Simulation summary

We ran ωB97M-V/C-PCM//B3LYP-D4 on Si–Ge bond cleavage in SiH(GeH₃)(OH)-GeH₃ (a cluster model of SiGe) by HF in aqueous solution (3 further explicit waters, etchant at 1 mol/L, associative path) (remark: this method missed its lab check; the change with temperature is unreliable; ωB97M-V's barriers for Ge and SiGe are far above those from measured etch rates) and found that its lg(k/s⁻¹) per bond from Eyring theory at 80 °C and c(etchant) = 1 mol/L is -0.4.

We ran LC-ωPBE-D3(BJ)/SMD//B3LYP-D4 on Ge–Cl bond cleavage in Ge(OH)₃-Cl by H₃PO₄ in aqueous solution (3 further explicit waters, etchant at 1 mol/L, associative path) (remark: this method missed its lab check; the change with temperature is unreliable) and found that its lg(k/s⁻¹) per bond from Eyring theory at 80 °C and c(etchant) = 1 mol/L is 6.7 and its lg(k/s⁻¹) per bond from Eyring theory at 160 °C and c(etchant) = 1 mol/L is 5.7.

When the aqueous-phase reaction of HF, aided by H₃O⁺, with the silicon nitride model compound Si(NHSiH₃)(OH)₂-NHSiH₃ to break the Si–N bond (3 further explicit waters, etchant at 1 mol/L, its parts already together, associative path) is calculated with ωB97M-V/C-PCM//B3LYP-D4 (remark: this method missed its lab check; the change with temperature is unreliable; rough, as its top isn't a saddle; ωB97M-V's Si-N barriers are far below those from measured etch rates), the common logarithm of the transition-state theory (TST) rate per bond per second with 1 molar pre-associated etchant at 80 °C is 7.2.

We ran PBE0-D3(BJ)/SMD//B3LYP-D4 on Ta–O bond cleavage in TaO(OH)₂-OTaO(OH)₂ (a cluster model of Ta₂O₅) by HCl in aqueous solution (3 further explicit waters, etchant at 1 mol/L, its parts already together, a path on which the metal first binds the new group) (remark: this method missed its lab check; the change with temperature is unreliable; rough, as its top isn't a saddle; the metal has fewer neighbors than in many solids, so may react far more easily than its film; the metal may hold too few waters; ωB97M-V's barriers on metals are below measured ones; forms with a further bridge, which can be much lower, were left out) and found that its common logarithm of the transition-state theory (TST) rate per bond per second with 1 molar pre-associated etchant at 80 °C is 6.9.

We ran PBE0-D3(BJ)/SMD//B3LYP-D4 on Si–O bond cleavage by aqueous F⁻ in the low-k organosilicate cluster model Si(OSiH₃)(CH₃)₂-OSiH₃ (3 further explicit waters, etchant at 1 mol/L, direct path with no adduct) (remark: this method missed its lab check; the change with temperature is unreliable; a lower path may exist) and found that its lg(k/s⁻¹) per bond from Eyring theory at 80 °C and c(etchant) = 1 mol/L is -7.2.

We ran r2SCAN-D4/SMD//B3LYP-D4 on splitting of Si(OSiH₃)₂(CH₃)–OSiH₃ (a cluster mimicking low-k organosilica) at the Si–O bond by HF and H₃O⁺ acting together in water (3 further explicit waters, etchant at 1 mol/L, its parts already together, direct path with no adduct) (remark: this method missed its lab check; the change with temperature is unreliable) and found that its common logarithm of the transition-state theory (TST) rate per bond per second with 1 molar pre-associated etchant at 80 °C is -1.0.

When the scission by aqueous OH⁻ of the Ge–N bond in a Ge(OH)₃-NH₂ cluster modeling the oxidized surface of germanium nitride (3 further explicit waters, etchant at 1 mol/L, associative path) is calculated with r2SCAN-D4/SMD//B3LYP-D4 (remark: this method missed its lab check; the change with temperature is unreliable), the lg(k/s⁻¹) per bond from Eyring theory at 80 °C and c(etchant) = 1 mol/L is 8.5.

We ran ωB97M-V/C-PCM//B3LYP-D4 on acid attack by aqueous H₃O⁺ on the silicon nitride model cluster Si(NH₂)₂F-NHSiH₃ with hydrolysis of its Si–N bond (2 further explicit waters, etchant at 1 mol/L, associative path) (remark: this method missed its lab check; the change with temperature is unreliable; probably overstates the barrier, as another protonated group would leave first; another path, with a much lower barrier, may be taken instead; ωB97M-V's Si-N barriers are far below those from measured etch rates) and found that its lg(k/s⁻¹) per bond from Eyring theory at 80 °C and c(etchant) = 1 mol/L is 5.8 and its lg(k/s⁻¹) per bond from Eyring theory at 160 °C and c(etchant) = 1 mol/L is 6.7.

We ran r2SCAN-D4/SMD//B3LYP-D4 on Si–N bond cleavage by F⁻ in the silicon nitride cluster model Si(NH₂)(OH)₂-N(SiH₃)₂ in aqueous solution (3 further explicit waters, etchant at 1 mol/L, associative path) (remark: this method missed its lab check; the change with temperature is unreliable; ωB97M-V's Si-N barriers are far below those from measured etch rates) and found that its lg(k/s⁻¹) per bond from Eyring theory at 80 °C and c(etchant) = 1 mol/L is 1.1.

We ran LC-ωPBE-D3(BJ)/SMD//B3LYP-D4 on the aqueous cleavage of the Si-Si bond of Si(OH)2F-SiH3 (a cluster model of silicon) by F⁻ (3 further explicit waters, etchant at 1 mol/L, associative path) (remark: this method missed its lab check; the change with temperature is unreliable) and found that its lg(k/s⁻¹) per bond from Eyring theory at 80 °C and c(etchant) = 1 mol/L is 0.0.

When the aqueous cleavage of the Si-H bond of Si-H at a corner of a ten-atom cage cut from silicon and capped with H, as on a (111) face (a cluster model of silicon) by water (3 further explicit waters, in pure water, associative path) is calculated with PBE0-D3(BJ)/SMD//B3LYP-D4 (remark: this method missed its lab check; the change with temperature is unreliable), the log10 of the Eyring rate constant per bond (s⁻¹) in pure water at 80 °C is -8.6 and the log10 of the Eyring rate constant per bond (s⁻¹) in pure water at 160 °C is -6.2.

When aqueous-phase Si–N bond breaking by HF in silicon nitride modeled by the Si(NH₂)F₂-N(SiH₃)₂ cluster (3 further explicit waters, etchant at 1 mol/L, associative path) is calculated with PBE0-D3(BJ)/SMD//B3LYP-D4 (remark: this method missed its lab check; the change with temperature is unreliable; ωB97M-V's Si-N barriers are far below those from measured etch rates), the lg(k/s⁻¹) per bond from Eyring theory at 80 °C and c(etchant) = 1 mol/L is 5.4.

We ran LC-ωPBE-D3(BJ)/SMD//B3LYP-D4 on the aqueous cleavage of the Sn-O bond of Sn(OH)3-OSi(OH)3 (a cluster model of a silicate of Sn) by F⁻ (3 further explicit waters, etchant at 1 mol/L, a path on which the metal first binds the new group) (remark: this method missed its lab check; the change with temperature is unreliable; the metal has fewer neighbors than in many solids, so may react far more easily than its film; the metal may hold too few waters; ωB97M-V's barriers on metals are below measured ones; forms with a further bridge, which can be much lower, were left out) and found that its lg(k/s⁻¹) per bond from Eyring theory at 80 °C and c(etchant) = 1 mol/L is 7.7.

We ran r2SCAN-D4/SMD//B3LYP-D4 on the aqueous cleavage of the Ge-H bond of Ge(SiH3)F2-H (a cluster model of SiGe) by HF2⁻ (3 further explicit waters, etchant at 1 mol/L, associative path) (remark: this method missed its lab check; the change with temperature is unreliable; ωB97M-V's barriers for Ge and SiGe are far above those from measured etch rates) and found that its lg(k/s⁻¹) per bond from Eyring theory at 80 °C and c(etchant) = 1 mol/L is 0.7.

When aqueous-phase Si–N bond breaking by H₃PO₄ in silicon nitride modeled by the Si(NHSiH₃)(NH₂)₂-NHSiH₃ cluster (3 further explicit waters, etchant at 1 mol/L, associative path) is calculated with r2SCAN-D4/SMD//B3LYP-D4 (remark: this method missed its lab check; the change with temperature is unreliable; probably overstates the barrier, as another protonated group would leave first; ωB97M-V's Si-N barriers are far below those from measured etch rates), the lg(k/s⁻¹) per bond from Eyring theory at 80 °C and c(etchant) = 1 mol/L is 6.3 and the lg(k/s⁻¹) per bond from Eyring theory at 160 °C and c(etchant) = 1 mol/L is 7.3.

When Si–O bond cleavage in Si(OH)₃-OSn(OH)₃ (tin silicate cluster model) by H₃PO₄ in aqueous solution (3 further explicit waters, etchant at 1 mol/L, associative path) is calculated with PBE0-D3(BJ)/SMD//B3LYP-D4 (remark: this method missed its lab check; the change with temperature is unreliable; the metal has fewer neighbors than in many solids, so may react far more easily than its film; the metal may hold too few waters; forms with a further bridge, which can be much lower, were left out), the lg(k/s⁻¹) per bond from Eyring theory at 80 °C and c(etchant) = 1 mol/L is 4.6 and the lg(k/s⁻¹) per bond from Eyring theory at 160 °C and c(etchant) = 1 mol/L is 6.1.

When Si–O bond cleavage in Si(OSiH₃)(OH)₂-OH (a cluster model of SiO₂) by HF in aqueous solution (3 further explicit waters, etchant at 1 mol/L, associative path) is calculated with r2SCAN-D4/SMD//B3LYP-D4 (remark: this method missed its lab check; the change with temperature is unreliable), the lg(k/s⁻¹) per bond from Eyring theory at 80 °C and c(etchant) = 1 mol/L is 4.2.

When the GeH₂(GeH₃)-GeH₃ + H₂O₂ reaction in water (Ge–Ge bond oxidation, Ge cluster model) (3 further explicit waters, etchant at 1 mol/L, one-step oxidation) is calculated with LC-ωPBE-D3(BJ)/SMD//B3LYP-D4 (remark: this method missed its lab check; the change with temperature is unreliable; B3LYP-D4 and ωB97M-V disagree, so the saddle may be misplaced; ωB97M-V's barriers for Ge and SiGe are far above those from measured etch rates), the lg(k/s⁻¹) per bond from Eyring theory at 80 °C and c(etchant) = 1 mol/L is -19.5.

When the aqueous cleavage of the Si-N bond of Si(OH)3-NH2 (a cluster model of silicon nitride) by OH⁻ (no further explicit waters, etchant at 1 mol/L, associative path) is calculated with ωB97M-V/C-PCM//B3LYP-D4 (remark: this method missed its lab check; the change with temperature is unreliable; with so few waters the separated reactants lie too high, so the etchant seems too reactive; ωB97M-V's Si-N barriers are far below those from measured etch rates), the lg(k/s⁻¹) per bond from Eyring theory at 80 °C and c(etchant) = 1 mol/L is -2.2.

When the Si(SiH₃)₃-H + CH3COOOH reaction (Si-H oxidation in water, cluster model of Si) (3 further explicit waters, etchant at 1 mol/L, one-step oxidation) is calculated with PBE0-D3(BJ)/SMD//B3LYP-D4 (remark: this method missed its lab check; the change with temperature is unreliable; B3LYP-D4 and ωB97M-V disagree, so the saddle may be misplaced), the lg(k/s⁻¹) per bond from Eyring theory at 80 °C and c(etchant) = 1 mol/L is -5.3.

We ran DLPNO-CCSD(T)/CBS//B3LYP-D4 plus ωB97M-V/SMD solvation on F⁻-induced Si–O scission of Si(NH₂)₃-OSiH₃ (SiON cluster model) in water (3 further explicit waters, etchant at 1 mol/L, associative path) (remark: this method missed its lab check; the change with temperature is unreliable) and found that its lg(k/s⁻¹) per bond from Eyring theory at 80 °C and c(etchant) = 1 mol/L is 0.4.

We ran DLPNO-CCSD(T)/CBS//B3LYP-D4 plus ωB97M-V/SMD solvation on HF₂⁻-induced Si–H bond rupture in SiH(SiH₃)₂-H (a molecular model of silicon) in aqueous media (3 further explicit waters, etchant at 1 mol/L, associative path) (remark: this method missed its lab check; the change with temperature is unreliable) and found that its lg(k/s⁻¹) per bond from Eyring theory at 80 °C and c(etchant) = 1 mol/L is -1.4.

When the aqueous cleavage of the Ge-Ge bond of GeH2(GeH3)-GeH3 (a cluster model of germanium) by H3PO4 (3 further explicit waters, etchant at 1 mol/L, direct path with no adduct) is calculated with LC-ωPBE-D3(BJ)/SMD//B3LYP-D4 (remark: this method missed its lab check; the change with temperature is unreliable; ωB97M-V's barriers for Ge and SiGe are far above those from measured etch rates), the lg(k/s⁻¹) per bond from Eyring theory at 80 °C and c(etchant) = 1 mol/L is -15.5 and the lg(k/s⁻¹) per bond from Eyring theory at 160 °C and c(etchant) = 1 mol/L is -12.1.

We ran ωB97M-V/C-PCM//B3LYP-D4 on the aqueous oxidation of the Si-Si bond of SiH(OSiH3)(SiH3)-SiH3 (a cluster model of silicon's native oxide) by H2O2 (3 further explicit waters, etchant at 1 mol/L, multistep oxidation) (remark: this method missed its lab check; the change with temperature is unreliable) and found that its lg(k/s⁻¹) per bond from Eyring theory at 80 °C and c(etchant) = 1 mol/L is -3.8.

We ran LC-ωPBE-D3(BJ)/SMD//B3LYP-D4 on the aqueous-phase reaction of water with SiH₂(OH)–OSiH₃ (hydrogen silsesquioxane cluster model) that breaks the Si–O bond (3 further explicit waters, in pure water, associative path) (remark: this method missed its lab check; the change with temperature is unreliable) and found that its log10 of the Eyring rate constant per bond (s⁻¹) in pure water at 80 °C is -1.2 and its log10 of the Eyring rate constant per bond (s⁻¹) in pure water at 160 °C is -0.3.

When Ga–P bond cleavage in Ga(OH)₂(H₂O)-PH₂ (a cluster model of GaP) by HCl in aqueous solution (3 further explicit waters, etchant at 1 mol/L, its parts already together, a path on which the metal first binds the new group) is calculated with ωB97M-V/C-PCM//B3LYP-D4 (remark: this method missed its lab check; the change with temperature is unreliable; the metal has fewer neighbors than in many solids, so may react far more easily than its film; the metal may hold too few waters; ωB97M-V's barriers on metals are below measured ones), the common logarithm of the transition-state theory (TST) rate per bond per second with 1 molar pre-associated etchant at 80 °C is 1.9.

We ran PBE0-D3(BJ)/SMD//B3LYP-D4 on the aqueous cleavage of the Si-N bond of Si(NHSiH3)3-NH2 (a cluster model of silicon nitride) by HCl (3 further explicit waters, etchant at 1 mol/L, its parts already together, associative path) (remark: this method missed its lab check; the change with temperature is unreliable; ωB97M-V's Si-N barriers are far below those from measured etch rates) and found that its common logarithm of the transition-state theory (TST) rate per bond per second with 1 molar pre-associated etchant at 80 °C is 3.2.

We ran PBE0-D3(BJ)/SMD//B3LYP-D4 on the aqueous cleavage of the Si-Cl bond of Si(SiH3)3-Cl (a cluster model of silicon after a halogen's etch) by water (helped by H3PO4) (3 further explicit waters, etchant at 1 mol/L, associative path) (remark: this method missed its lab check; the change with temperature is unreliable) and found that its lg(k/s⁻¹) per bond from Eyring theory at 80 °C and c(etchant) = 1 mol/L is 4.7 and its lg(k/s⁻¹) per bond from Eyring theory at 160 °C and c(etchant) = 1 mol/L is 4.5.

When the cleavage of the Si–Br bond in SiH₂(SiH₃)–Br (a cluster model of halogen-etched silicon) by HF in aqueous solution (3 further explicit waters, etchant at 1 mol/L, associative path) is calculated with ωB97M-V/C-PCM//B3LYP-D4 (remark: this method missed its lab check; the change with temperature is unreliable; rough, as its top isn't a saddle), the lg(k/s⁻¹) per bond from Eyring theory at 80 °C and c(etchant) = 1 mol/L is 6.6.

When Ge–Sn bond cleavage in GeH₃-SnH₃ (a cluster model of GeSn) by HF in aqueous solution (3 further explicit waters, etchant at 1 mol/L, direct path with no adduct) is calculated with LC-ωPBE-D3(BJ)/SMD//B3LYP-D4 (remark: this method missed its lab check; the change with temperature is unreliable), the lg(k/s⁻¹) per bond from Eyring theory at 80 °C and c(etchant) = 1 mol/L is -11.3.

When the aqueous cleavage of the Si-F bond of Si(SiH3)3-F (a cluster model of silicon after a halogen's etch) by water (helped by NH4⁺) (3 further explicit waters, etchant at 1 mol/L, direct path with no adduct) is calculated with LC-ωPBE-D3(BJ)/SMD//B3LYP-D4 (remark: this method missed its lab check; the change with temperature is unreliable), the lg(k/s⁻¹) per bond from Eyring theory at 80 °C and c(etchant) = 1 mol/L is -0.1.

When H₃O⁺-assisted cleavage of the Zr–O bond by HF in water for the Zr(OH)₂F-OZr(OH)₃ cluster model of ZrO₂ (3 further explicit waters, etchant at 1 mol/L, its parts already together, a path on which the metal first binds the new group) is calculated with PBE0-D3(BJ)/SMD//B3LYP-D4 (remark: this method missed its lab check; the change with temperature is unreliable; the metal has fewer neighbors than in many solids, so may react far more easily than its film; the metal may hold too few waters; ωB97M-V's barriers on metals are below measured ones; forms with a further bridge, which can be much lower, were left out), the common logarithm of the transition-state theory (TST) rate per bond per second with 1 molar pre-associated etchant at 80 °C is 5.1.